Relaxed structures from a DFT study of an extra O atom in amorphous W2C

They can include metastable forms, forms that only their symmetry keeps from distorting, and reference structures, such as a clean host or a free molecule. Many lattices were held, and may come from another functional. Learned potentials proposed many of the starting structures, and made any amorphous part.

A cell of the glass with one added O atom (36 C, 1 O and 72 W atoms), relaxed in r2SCAN:
109
Lattice="11.0509 -0.2084 0.0398 -0.2085 11.1746 -0.0009 0.0384 0.0001 11.1869" pbc="T T T"
C 9.596 3.41 0.047
W 0.241 5.014 0.134
W 5.029 9.242 0.191
C 5.623 7.253 0.404
W 0.136 10.287 0.354
W 6.224 5.323 0.573
W 3.068 0.118 0.736
C 1.323 1.184 0.739
W 6.31 0.78 0.838
W 7.498 8.071 0.86
W 4.561 3.039 1.129
W 10.806 2.205 1.16
C 3.298 7.586 1.212
W 7.902 3.011 1.337
W 2.926 5.52 1.27
W 1.162 7.769 1.385
W 8.86 -0.1 1.51
C 1.656 9.804 1.696
C 4.725 10.615 1.735
W 8.656 5.653 1.76
C 10.59 6.331 1.765
C 4.86 4.925 2.109
C 6.137 2.339 2.349
W 5.044 7.029 2.433
W 9.518 8.341 2.366
W 2.283 2.158 2.487
W 3.434 9.219 2.629
W 0.813 4.886 2.705
W 6.42 9.774 2.743
C 9.948 10.233 2.906
W 4.663 0.948 3.112
C 0.149 2.928 3.068
W 6.577 4.519 3.307
O 1.437 0.442 3.475
W 7.479 1.478 3.636
W 0.709 9.54 3.561
W 3.666 4.37 3.712
C 8.425 5.48 3.787
W 10.544 0.859 3.885
W 7.371 7.369 3.895
W 9.289 3.462 3.968
W 2.396 6.79 4.037
W 10.432 6.459 4.085
W 8.53 10.028 4.536
C 6.611 9.233 4.797
W 2.674 10.828 4.834
C 5.781 1.591 4.874
W 1.147 3.167 4.867
C 0.907 5.286 4.948
W 4.64 8.579 4.875
C 0.741 7.91 4.979
W 3.799 2.223 5.363
W 5.347 6.045 5.586
C 9.883 0.227 5.656
W 6.434 3.333 5.75
C 4.501 4.139 5.795
W 8.251 5.619 5.832
C 3.439 7.011 5.843
W 5.783 10.989 5.844
C 2.006 1.262 5.899
C 8.866 3.634 5.95
W 2.614 4.99 6.194
W 2.09 8.624 6.276
W 10.131 7.976 6.413
C 3.984 9.943 6.355
W 10.145 2.075 6.512
W 7.186 8.227 6.607
W 0.446 10.981 6.604
W 10.74 4.914 6.765
W 8.642 10.709 7.268
W 3.45 0.5 7.382
W 1.539 2.541 7.529
C 5.535 7.449 7.488
C 0.533 9.215 7.594
C 6.695 10.09 7.761
C 6.266 3.186 7.886
W 8.327 3.584 7.914
W 6.874 1.146 8.028
W 4.215 3.392 7.969
W 6.301 5.388 8.033
W 3.707 6.71 8.008
C 9.021 1.507 8.253
W 4.772 9.432 8.322
W 8.889 6.638 8.37
W 0.667 7.372 8.559
W 1.662 5.024 8.715
C 2.121 1.112 9.027
W 9.898 9.277 9.074
W 10.987 0.644 9.182
C 10.548 5.478 9.215
W 1.662 10.11 9.197
W 10.55 3.222 9.271
W 6.268 7.409 9.584
W 4.404 0.839 9.804
C 6.529 0.988 10.012
W 6.282 3.144 10.008
W 4.164 5.034 10.043
C 8.266 8.152 9.977
W 7.293 10.136 9.955
C 4.209 2.896 10.159
C 3.507 9.832 10.176
W 8.502 4.834 10.305
W 2.978 7.781 10.273
W 8.619 1.582 10.385
W 2.156 2.639 10.505
C 0.907 8.341 10.507
C 9.348 10.816 10.571
C 2.198 4.847 10.695
W 9.998 7.229 10.94

A cell of the glass after its guest was taken out (36 C and 72 W atoms), relaxed in r2SCAN:
108
Lattice="11.0509 -0.2084 0.0398 -0.2085 11.1746 -0.0009 0.0384 0.0001 11.1869" pbc="T T T"
C 9.599 3.396 0.059
W 0.243 5.011 0.145
W 5.027 9.265 0.174
C 5.615 7.269 0.38
W 0.13 10.295 0.384
W 6.206 5.329 0.552
C 1.34 1.196 0.75
W 3.046 0.122 0.791
W 6.297 0.791 0.83
W 7.493 8.062 0.866
W 4.592 3.057 1.145
W 10.824 2.187 1.157
C 3.295 7.595 1.212
W 7.891 3.013 1.336
W 2.925 5.536 1.267
W 1.165 7.782 1.375
W 8.87 -0.109 1.536
C 4.736 10.601 1.739
W 8.646 5.666 1.763
C 10.59 6.348 1.773
C 1.63 9.824 1.761
C 4.86 4.948 2.117
C 6.143 2.339 2.377
W 5.067 7.051 2.405
W 9.535 8.353 2.356
W 2.346 2.227 2.464
W 3.43 9.21 2.632
W 0.805 4.905 2.718
W 6.459 9.783 2.727
C 10.039 10.247 2.905
C 0.132 2.943 3.048
W 4.619 0.925 3.1
W 6.569 4.522 3.312
W 7.51 1.474 3.631
W 3.654 4.425 3.72
W 0.689 9.461 3.663
W 10.579 0.87 3.848
C 8.417 5.483 3.801
W 7.357 7.359 3.912
W 9.289 3.504 3.988
W 10.412 6.448 4.103
W 2.369 6.812 4.055
W 8.585 9.988 4.535
C 5.777 1.576 4.842
W 1.159 3.13 4.836
C 6.636 9.239 4.784
W 2.649 10.847 4.769
C 0.909 5.273 4.944
W 4.657 8.571 4.877
C 0.747 7.867 5.046
W 3.803 2.228 5.317
C 9.864 0.254 5.624
W 5.344 6.03 5.633
W 6.432 3.294 5.764
C 4.51 4.123 5.798
C 3.442 7.012 5.847
W 5.819 10.987 5.824
C 2.004 1.258 5.857
W 8.234 5.608 5.856
C 8.853 3.622 5.959
W 2.611 4.978 6.194
W 2.119 8.617 6.345
C 3.954 9.979 6.263
W 10.138 7.965 6.424
W 10.15 2.069 6.517
W 0.435 10.955 6.506
W 7.205 8.225 6.609
W 10.746 4.888 6.742
W 3.446 0.499 7.349
W 8.648 10.715 7.257
W 1.541 2.524 7.5
C 5.535 7.447 7.479
C 0.51 9.232 7.599
C 6.698 10.085 7.759
C 6.264 3.188 7.895
W 8.329 3.576 7.926
W 6.872 1.137 8.031
W 4.214 3.358 7.968
W 3.696 6.718 8.012
W 6.299 5.388 8.058
C 9.018 1.498 8.253
W 4.757 9.435 8.293
W 8.887 6.62 8.392
W 0.657 7.37 8.563
W 1.642 5.017 8.71
C 2.116 1.103 9.004
W 9.9 9.28 9.076
W 10.983 0.644 9.169
W 1.666 10.118 9.164
W 10.548 3.219 9.275
C 10.542 5.509 9.313
W 6.268 7.436 9.571
W 4.37 0.806 9.793
W 7.285 10.142 9.946
C 6.513 0.977 10.012
W 6.276 3.135 10.014
W 4.148 5.014 10.04
C 8.27 8.155 9.983
C 4.205 2.872 10.177
C 3.501 9.846 10.17
W 8.506 4.827 10.32
W 2.976 7.802 10.266
W 8.614 1.574 10.39
W 2.152 2.638 10.483
C 0.9 8.379 10.505
C 9.351 10.816 10.573
C 2.189 4.84 10.697
W 10.002 7.233 10.943

A cell of the glass with one added O atom (36 C, 1 O and 72 W atoms), relaxed in r2SCAN:
109
Lattice="11.3726 0.0574 -0.1 0.0563 11.128 -0.2936 -0.1021 -0.2895 10.8231" pbc="T T T"
C 7.041 7.963 -0.232
W 9.113 8.661 -0.232
C 1.78 10.573 -0.226
W 1.095 3.012 -0.052
C 0.449 4.943 -0.026
W 11.223 6.934 -0.048
W 2.654 5.668 0.092
W 5.599 1.879 0.181
W 8.065 3.083 0.199
W 6.338 9.871 0.411
W 5.445 4.708 0.549
W 3.484 9.718 0.621
W 0.18 9.668 0.747
C 9.133 6.57 0.849
C 3.388 7.585 0.787
W 10.141 1.47 0.905
W 10.022 4.564 1.066
W 3.371 3.073 1.212
C 6.558 3.223 1.624
W 7.417 7.706 1.865
W 9.036 10.246 1.925
W 1.665 0.747 1.964
W 1.699 7.657 2.016
C 4.884 9.989 2.022
C 1.373 2.79 2.087
C 5.678 6.355 2.123
W 1.021 4.857 2.155
W 7.583 5.067 2.206
W 7.23 1.24 2.297
W 10.204 7.65 2.386
W 4.257 0.839 2.661
W 3.729 5.509 2.715
C 9.33 1.338 2.795
W 4.49 8.082 2.767
W 6.5 10.182 3.201
W 5.428 3.281 3.382
W 0.386 10.087 3.355
W 11.197 2.421 3.457
C 2.499 10.707 3.482
C 8.445 6.605 3.622
W 10.058 5.201 3.725
C 0.582 7.94 3.724
W 2.655 3.208 3.825
W 8.596 2.995 3.983
C 6.966 4.425 4.005
C 0.59 4.289 4.319
W 6.2 6.404 4.327
W 8.32 8.623 4.274
C 4.16 1.722 4.522
W 1.671 6.166 4.504
C 3.8 6.983 4.497
W 9.073 0.159 4.631
W 2.412 8.784 4.665
C 11.107 0.698 4.793
W 4.225 10.662 4.886
W 6.354 1.232 5.086
W 1.748 0.967 5.157
W 10.767 8.102 5.315
C 9.108 4.474 5.581
C 8.325 1.815 5.7
W 3.991 5.102 5.697
C 6.817 7.933 5.654
C 9.319 9.802 5.803
W 6.88 3.833 5.936
W 8.486 6.459 5.908
W 1.536 3.635 6.118
W 10.357 2.244 6.202
W 11.114 5.504 6.186
W 4.715 8.005 6.198
W 6.847 9.995 6.207
W 11.354 10.641 6.297
W 4.064 2.473 6.469
C 2.022 5.647 6.713
C 4.753 10.065 6.877
W 1.502 7.698 7.013
C 6.042 2.24 7.107
W 2.719 10.814 7.203
W 6.229 5.878 7.441
C 11.167 8.835 7.435
C 11.183 3.693 7.544
W 7.986 1.611 7.738
C 4.489 4.426 7.689
W 9.103 4.513 7.693
C 10.145 0.852 7.91
W 9.407 9.97 8.043
W 1.302 1.928 8.079
C 8.176 6.452 8.091
C 7.326 10.668 8.127
W 3.489 6.198 8.2
C 3.366 1.523 8.265
W 10.1 7.284 8.251
C 5.215 7.484 8.283
O 2.35 9.066 8.268
W 5.367 0.696 8.433
W 7.228 8.344 8.578
W 0.974 5.051 8.749
W 6.174 3.559 8.815
W 4.334 9.277 8.865
C 8.23 3.361 9.122
W 10.172 2.552 9.183
W 3.517 3.369 9.298
W 0.172 0.126 9.752
W 1.894 7.881 9.915
W 7.662 5.712 10.12
C 4.855 10.803 10.106
W 2.931 0.679 10.206
C 9.865 10.372 10.307
W 7.823 -0.028 10.371
W 4.916 7.028 10.395

A cell of the glass after its guest was taken out (36 C and 72 W atoms), relaxed in r2SCAN:
108
Lattice="11.3726 0.0574 -0.1 0.0563 11.128 -0.2936 -0.1021 -0.2895 10.8231" pbc="T T T"
C 1.758 10.521 -0.26
C 7.034 7.985 -0.231
W 9.088 8.659 -0.204
W 1.086 2.994 -0.065
C 0.445 4.914 -0.016
W 11.14 6.882 -0.047
W 2.641 5.672 0.083
W 5.581 1.838 0.168
W 8.041 3.083 0.195
W 6.297 9.896 0.421
W 5.434 4.7 0.55
W 3.472 9.679 0.581
C 3.404 7.547 0.823
W 0.183 9.625 0.758
W 10.14 1.467 0.91
C 9.107 6.542 0.883
W 10.023 4.517 1.095
W 3.362 3.076 1.192
C 6.533 3.205 1.626
W 1.65 0.744 1.923
W 7.41 7.712 1.881
W 9.044 10.255 1.926
W 1.679 7.676 1.994
C 4.837 9.995 2.041
C 1.38 2.793 2.075
C 5.698 6.339 2.116
W 1.029 4.868 2.169
W 7.584 5.062 2.214
W 7.226 1.235 2.291
W 10.214 7.604 2.425
W 4.26 0.849 2.611
W 3.731 5.519 2.705
C 9.316 1.324 2.807
W 4.501 8.076 2.766
W 6.509 10.168 3.188
W 0.368 10.099 3.349
W 11.195 2.423 3.433
W 5.415 3.295 3.399
C 2.466 10.733 3.44
C 8.436 6.595 3.645
W 10.077 5.206 3.742
C 0.6 7.961 3.741
W 2.651 3.228 3.816
W 8.611 2.997 3.983
C 6.974 4.419 4.011
C 0.613 4.275 4.339
W 6.214 6.409 4.346
W 8.37 8.634 4.272
C 4.166 1.723 4.49
W 1.653 6.192 4.541
C 3.755 6.992 4.493
W 2.421 8.817 4.631
W 9.071 0.16 4.657
C 11.106 0.714 4.796
W 4.258 10.679 4.814
W 1.757 1 5.119
W 6.357 1.246 5.074
W 10.79 8.14 5.32
C 9.112 4.499 5.605
C 6.821 7.961 5.635
C 8.328 1.841 5.707
W 3.99 5.122 5.705
C 9.389 9.786 5.837
W 6.898 3.828 5.942
W 8.492 6.482 5.922
W 10.374 2.242 6.204
W 1.556 3.662 6.158
W 11.133 5.562 6.209
W 4.679 8.037 6.17
W 6.833 9.991 6.212
W 0.047 10.586 6.391
W 4.055 2.454 6.459
C 2.012 5.713 6.735
C 4.829 10.098 6.833
W 2.813 10.75 7.037
C 6.037 2.225 7.115
W 1.561 7.879 7.132
C 11.204 3.691 7.542
W 6.212 5.875 7.456
W 7.998 1.6 7.735
C 4.483 4.433 7.693
W 9.134 4.534 7.713
C 11.315 8.977 7.732
C 10.177 0.843 7.901
W 9.431 9.941 8.04
W 1.294 1.88 8.071
C 8.188 6.471 8.083
C 7.329 10.654 8.123
C 3.356 1.473 8.243
W 3.469 6.254 8.194
W 10.157 7.289 8.288
C 5.227 7.51 8.273
W 5.37 0.68 8.458
W 7.247 8.34 8.575
W 4.115 9.174 8.742
W 6.18 3.563 8.801
W 0.98 5.053 8.758
C 8.237 3.366 9.118
W 10.169 2.532 9.182
W 3.5 3.354 9.265
W 0.131 0.067 9.74
W 1.842 7.856 9.855
W 7.711 5.724 10.099
C 4.741 10.694 10.075
W 2.891 0.624 10.17
W 7.811 -0.028 10.364
W 4.93 7.034 10.398
C 9.842 10.361 10.385

A cell of the glass after its guest was taken out (36 C and 72 W atoms), relaxed in r2SCAN:
108
Lattice="11.3726 0.0574 -0.1 0.0563 11.128 -0.2936 -0.1021 -0.2895 10.8231" pbc="T T T"
C 7.028 8.022 -0.225
W 9.094 8.68 -0.194
C 1.776 10.483 -0.239
W 1.066 2.989 -0.062
C 0.444 4.918 -0.032
W 11.148 6.897 -0.046
W 5.571 1.844 0.139
W 2.649 5.683 0.076
W 8.025 3.158 0.225
W 6.31 9.926 0.42
W 5.423 4.716 0.54
W 3.515 9.678 0.584
C 3.404 7.555 0.828
W 0.156 9.634 0.786
W 10.124 1.458 0.901
C 9.109 6.569 0.885
W 10.03 4.526 1.08
W 3.345 3.085 1.192
C 6.503 3.222 1.631
W 1.641 0.734 1.895
W 7.41 7.732 1.893
W 1.688 7.67 2.005
W 9.033 10.254 1.962
C 1.379 2.798 2.067
C 5.689 6.363 2.124
C 4.849 10.01 2.058
W 7.222 1.255 2.238
W 1.027 4.884 2.168
W 7.583 5.096 2.222
W 10.226 7.573 2.447
W 4.237 0.87 2.601
W 3.724 5.538 2.704
C 9.3 1.313 2.805
W 4.505 8.086 2.81
W 6.525 10.175 3.186
W 11.185 2.428 3.384
W 5.383 3.321 3.389
W 0.361 10.114 3.363
C 2.461 10.727 3.435
C 8.441 6.577 3.677
W 10.102 5.197 3.771
C 0.605 7.964 3.751
W 8.609 3.017 3.914
W 2.606 3.247 3.855
C 6.969 4.416 4.007
W 8.38 8.62 4.298
C 0.633 4.235 4.395
W 6.255 6.419 4.354
C 4.155 1.737 4.478
C 3.684 6.993 4.498
W 1.614 6.188 4.6
W 2.41 8.828 4.634
W 9.095 0.177 4.691
C 11.115 0.775 4.805
W 4.265 10.686 4.793
W 6.343 1.259 5.013
W 1.769 1.014 5.097
W 10.796 8.113 5.327
C 8.317 1.888 5.626
C 9.161 4.429 5.665
W 4.011 5.136 5.686
C 6.862 7.949 5.675
C 9.428 9.772 5.817
W 6.899 3.815 5.934
W 8.529 6.451 5.942
W 4.685 8.026 6.145
W 10.373 2.387 6.155
W 6.823 9.985 6.195
W 1.638 3.707 6.326
W 11.104 5.479 6.259
W 0.069 10.539 6.337
W 4.069 2.429 6.465
C 2.033 5.786 6.736
C 4.84 10.101 6.808
W 2.824 10.729 7.005
C 6.045 2.186 7.091
W 1.592 7.927 7.153
W 6.212 5.878 7.453
W 7.959 1.507 7.589
C 11.15 3.69 7.684
C 4.5 4.429 7.669
C 10.352 0.86 7.835
W 9.006 4.474 7.785
C -0.028 8.939 7.89
W 1.209 1.808 8.059
C 8.194 6.459 8.105
W 9.454 9.948 8.051
C 7.336 10.651 8.099
C 3.318 1.454 8.228
W 3.491 6.252 8.197
W 10.158 7.292 8.285
C 5.239 7.518 8.259
W 5.356 0.659 8.467
W 7.286 8.344 8.557
W 4.092 9.164 8.708
W 6.203 3.545 8.797
W 1.012 5.112 8.773
C 8.161 3.049 9.041
W 10.102 2.443 9.182
W 3.456 3.352 9.208
W 0.156 0.021 9.761
W 1.83 7.902 9.869
W 7.694 5.801 10.131
C 4.736 10.678 10.064
W 2.893 0.623 10.164
C 9.841 10.362 10.346
W 7.823 -0.003 10.352
W 4.935 7.061 10.394

A cell of the glass with one added O atom (36 C, 1 O and 72 W atoms), relaxed in r2SCAN:
109
Lattice="10.9938 0.3167 0.0401 0.3125 11.2104 0.1088 0.0412 0.1099 11.1467" pbc="T T T"
C 1.841 2.806 0.088
C 5.311 8.802 0.348
W 10.392 5.142 0.536
C 8.653 10.712 0.544
W 10.526 9.65 0.588
W 4.278 6.877 0.651
C 9.483 3.14 0.766
W 1.267 0.268 0.915
W 6.606 0.538 1.041
W 3.619 2.038 1.042
W 8.345 7 0.962
C 5.591 2.546 1.065
W 2.356 4.745 1.056
C 1.553 9.42 1.229
W 9.578 1.106 1.301
C 6.284 6.173 1.324
W 7.474 3.163 1.365
W 1.656 7.331 1.377
W 3.656 9.589 1.667
W 5.037 4.443 1.78
C 4.923 11.333 1.888
W 0.969 2.649 2.094
W 8.312 9.648 2.3
C 9.513 5.754 2.43
W 5.993 8.02 2.441
C 3.598 7.764 2.531
W 9.506 3.719 2.993
C 7.966 7.67 2.976
W 10.199 7.784 2.978
W 5.454 1.954 3.139
W 0.628 5.211 3.054
W 7.304 5.46 3.119
W 2.876 0.506 3.172
W 1.111 9.562 3.262
W 7.983 1.089 3.426
W 3.344 6.109 3.583
W 10.811 1.135 3.68
W 5.905 10.561 3.69
C 7.237 3.1 3.772
W 3.188 3.327 3.845
C 5.093 4.971 3.849
C 1.604 1.874 4.123
C 8.034 10.323 4.225
W 3.57 8.878 4.387
C 5.719 8.57 4.494
C 1.865 4.993 4.651
W 7.912 8.327 4.921
C 9.248 0.877 5.095
W 0.56 3.324 5.117
W 1.073 7.146 5.069
C 9.972 7.894 5.14
W 10.31 9.934 5.137
W 9.542 5.852 5.209
C 7.548 6.069 5.188
W 8.726 2.926 5.344
W 5.759 3.582 5.347
W 5.58 6.561 5.283
C 1.715 9.12 5.483
W 4.335 0.951 5.586
W 1.912 11.186 5.561
C 3.667 2.966 5.924
W 7.73 11.276 6.087
W 2.862 4.899 6.404
W 5.478 9.418 6.44
C 6.026 1.542 6.628
W 3.167 7.618 6.769
W 10.035 0.933 6.982
W 7.575 5.044 7.119
C 7.508 9.449 7.069
C 1.135 4.13 7.189
C 9.518 5.902 7.248
W 1.934 2.123 7.28
C 5.205 7.566 7.256
C 1.17 0.127 7.467
W 0.478 6.209 7.545
W 1.054 9.244 7.482
W 10.19 3.804 7.643
W 7.557 2.394 7.721
W 4.667 2.822 7.795
W 5.102 5.608 7.931
W 9.228 9.932 8.14
W 3.61 10.794 8.084
W 7.087 7.822 8.239
O 10.562 8.379 8.218
C 2.911 8.738 8.508
W 6.548 10.928 8.606
C 9.564 2.103 8.747
C 6.406 3.951 8.788
C 4.633 0.947 8.957
W 1.508 4.241 9.29
W 9.086 6.135 9.264
W 4.841 8.471 9.379
W 2.471 6.757 9.537
W 0.672 11.213 9.471
W 8.593 0.54 9.749
W 2.86 1.797 9.66
C 10.415 4.533 9.676
C 4.597 6.334 9.818
W 8.429 3.676 9.987
W 5.905 2.198 10.139
W 3.999 4.349 10.236
C 7.656 7.387 10.171
W 10.888 7.773 10.196
W 2.276 9.474 10.361
W 10.952 2.648 10.478
W 6.545 5.517 10.451
W 7.316 9.403 10.738
W 4.824 10.926 10.817
C 1.115 6.015 10.978
